Simulation summary

HSE06@PBE run on BiSbSeTe2 [C2/m, no. 12] (remark: doubtful: the step to a band edge, which was taken from another method's bands, may not hold here) finished: computed electronic band gap = 0.0 eV